Simulation summary

We ran r2SCAN on r2SCAN+rVV10 geometries on the reaction Si-O + HBr → Si-Br + H-O of one molecule with one Si-O bond in amorphous-phase SiO<sub>2</sub> (for one 1.62 Å Si–O bond selected for low product energy, attacked Si coordinated by 4 O, leaving O by 2 Si, Si–O–Si angle 143°) (remark: barely checked against measurements; a learned potential made the glass; probably about 0.2 eV too low, to judge by coupled cluster on molecules) and found that its relative TS energy ΔE<sub>TS</sub> (w.r.t. the gas-phase reactant and guest-free glass) is 1.42 eV and its energy barrier relative to the most stable pre-reaction complex at the bond is 1.43 eV.